{"formula": "Ti2Ge3Si", "sg": "C2221", "case": "(110) surface, ending in half a plane of Ge over half a plane of Ge and 2 Ti", "xc": "r2SCAN meta-GGA", "electron work function [eV]": 4.3}
{"formula": "orthorhombic nickel germanide", "case": "(001) surface, Ge-terminated, with Ni beneath", "xc": "r2SCAN meta-GGA", "electron work function [eV]": 4.5}
{"formula": "Sc3RuC4", "sg": "C2/m", "case": "(001) surface, ending in Sc over Sc, 2 C and Ru", "xc": "r2SCAN meta-GGA", "electron work function [eV]": 3.0}
{"formula": "orthorhombic Bi3GeS6", "sg": "Cmc2_1, #36", "case": "(010) surface, terminated by Bi (out of 3 Bi), with 2 S beneath", "xc": "r2SCAN+rVV10", "electron work function [eV]": 4.1}
{"formula": "tetragonal Zr5AlPb2", "sg": "I4/mcm, #140", "case": "(110) surface, terminated by 2 Zr, with Pb beneath", "xc": "r2SCAN meta-GGA", "electron work function [eV]": 3.6}
{"formula": "tetragonal BaCo2Ge2", "sg": "I4/mmm, #139", "case": "(101) surface, Ge-terminated, with Co beneath", "xc": "r2SCAN meta-GGA", "electron work function [eV]": 4.2}
{"formula": "rhombohedral Y8C3O", "sg": "R-3m, #166", "case": "(10-17) surface, terminated by 2 Y, with 2 Y beneath", "xc": "r2SCAN+rVV10", "electron work function [eV]": 3.5}
{"formula": "orthorhombic Y2Ir5B4", "sg": "Fmmm, #69", "case": "(010) surface, Y2Ir-terminated, with 2 B beneath", "xc": "r2SCAN meta-GGA", "electron work function [eV]": 4.3}
{"formula": "Sr2Ca3Ag2", "sg": "C2/m", "case": "(001) surface, ending in half a plane of Ca over Sr", "xc": "r2SCAN meta-GGA", "electron work function [eV]": 2.7}
{"formula": "cubic Ir3Ge7", "sg": "Im-3m, #229", "case": "(211) surface, terminated by a half layer of Ge, with 2 Ge beneath", "xc": "r2SCAN meta-GGA", "electron work function [eV]": 4.7}
{"formula": "CeYbSe3", "sg": "Cmcm", "case": "(011) surface, ending in Se over Se, Se and Ce2Yb2", "xc": "r2SCAN+rVV10", "electron work function [eV]": 5.7}
{"formula": "YZrSb", "sg": "I4/mmm", "case": "(110) surface, ending in Zr over YSb", "xc": "r2SCAN+rVV10", "electron work function [eV]": 3.5}
{"formula": "rhombohedral Cu3MgFe2O8", "sg": "R-3m, #166", "case": "(10-11) surface, terminated by a half layer of O, with O beneath", "xc": "r2SCAN meta-GGA", "electron work function [eV]": 6.8}
{"formula": "cubic ordered W0.75Mo0.25", "sg": "Fm-3m, #225", "case": "(111) surface, Mo-terminated, with W beneath", "xc": "r2SCAN meta-GGA", "electron work function [eV]": 4.1}
{"formula": "YRu4B4", "sg": "I41/acd", "case": "(110) surface, ending in RuB over Y", "xc": "r2SCAN meta-GGA", "electron work function [eV]": 3.8}
{"formula": "cubic ScNi4Sn", "sg": "F-43m, #216", "case": "(111) surface, Sn-terminated, with Ni beneath", "xc": "r2SCAN meta-GGA", "electron work function [eV]": 4.5}
{"formula": "monoclinic Ni5O6", "sg": "C2/m, #12", "case": "(110) surface, O-terminated, with Ni beneath", "xc": "r2SCAN meta-GGA", "electron work function [eV]": 5.4}
{"formula": "LaCo5", "sg": "Imma", "case": "(010) surface, ending in LaCo over Co", "xc": "r2SCAN meta-GGA", "electron work function [eV]": 2.8}
{"formula": "orthorhombic ScTeSe", "sg": "Cmcm, #63", "case": "(021) surface, Se-terminated, with Te beneath", "xc": "r2SCAN+rVV10", "electron work function [eV]": 5.0}
{"formula": "rock salt scandium monoselenide", "case": "(111) surface, terminated by a half layer of Se, with Sc beneath", "xc": "r2SCAN meta-GGA", "electron work function [eV]": 4.5}
{"formula": "La4Sn2O", "sg": "I4/mmm", "case": "(103) surface, ending in La over La and Sn", "xc": "r2SCAN meta-GGA", "electron work function [eV]": 2.4}
{"formula": "tetragonal Y5Ir3", "sg": "P4/ncc, #130", "case": "(001) surface, Ir-terminated, with 4 Y and 4 Ir beneath", "xc": "r2SCAN meta-GGA", "electron work function [eV]": 3.4}
{"formula": "hexagonal LuAuSi", "sg": "P-6m2, #187", "case": "(10-12) surface, Si-terminated, with Si and 2 Lu beneath", "xc": "r2SCAN meta-GGA", "electron work function [eV]": 3.4}
{"formula": "CaCu5-type NdPt5", "case": "(10-10) surface, Pt-terminated, with 2 Pt beneath", "xc": "r2SCAN meta-GGA", "electron work function [eV]": 5.5}
{"formula": "orthorhombic Yb2Ge", "sg": "Pnma, #62", "case": "(100) surface, Yb-terminated, with Yb beneath", "xc": "r2SCAN meta-GGA", "electron work function [eV]": 3.1}
{"formula": "tetragonal TiRh4Zn2Al", "sg": "P4/mmm, #123", "case": "(001) surface, terminated by a half layer of ZnAl, with 2 Rh beneath", "xc": "r2SCAN meta-GGA", "electron work function [eV]": 4.3}
{"formula": "monoclinic ordered SnTe0.5Se1.5", "sg": "Pm, #6", "case": "(20-1) surface, Sn-terminated, with Se, Se, Sn and Te beneath", "xc": "r2SCAN+rVV10", "electron work function [eV]": 5.2}
{"formula": "SrLaPd4In2", "sg": "P-6m2", "case": "(10-11) surface, ending in In over Pd", "xc": "r2SCAN meta-GGA", "electron work function [eV]": 3.7}
{"formula": "La3In5", "sg": "Cmcm", "case": "(001) surface, ending in half a plane of In over LaIn3", "xc": "r2SCAN meta-GGA", "electron work function [eV]": 3.8}
{"formula": "triclinic Cu4NiSi2S7", "sg": "P1, #1", "case": "(-111) surface, Si-terminated, with S beneath", "xc": "r2SCAN meta-GGA", "electron work function [eV]": 4.6}
{"formula": "perovskite strontium germanate", "case": "(100) surface, SrO-terminated, with GeO2 beneath", "xc": "r2SCAN meta-GGA", "electron work function [eV]": 2.9}
{"formula": "hexagonal RhPb", "sg": "P6/mmm, #191", "case": "(0001) surface, terminated by a half layer of Pb, with Rh3Pb beneath", "xc": "r2SCAN meta-GGA", "electron work function [eV]": 4.2}